DFT results

Al(CH3)2Br adsorbate on D0₂₃-type ZrAl3(110), Al termination
functional: optB88-vdW//rev-vdW-DF2
remark: the same calculation in rev-vdW-DF2 missed its lab check on binding energies; some starts fell apart, so it may be short-lived
adsorption Gibbs free energy ΔG_ads(T, p) at T = 200 °C and p = 10 Pa, harmonic approximation: -0.10 eV
adsorption Gibbs free energy ΔG_ads(T, p) at T = 300 °C and p = 10 Pa, harmonic approximation: 0.17 eV
adsorption Gibbs free energy ΔG_ads(T, p) at T = 400 °C and p = 10 Pa, harmonic approximation: 0.45 eV